{"compound": "Ti4C2GeSn", "space_group": "P-6m2, #187", "method": "GGA-PBEsol", "bulk modulus [GPa]": 159}
{"compound": "(010) CdZnSSe surface", "space_group": "Pm, #6", "system": "film thickness 14.1 Å", "method": "HSE06", "electron affinity [eV]": 3.79}